{"formula": "Y₂Rh₃Ir", "sg": "#166", "xc": "DFT (r2SCAN)", "mean interband ε2 from 800 to 2500 nm": 61}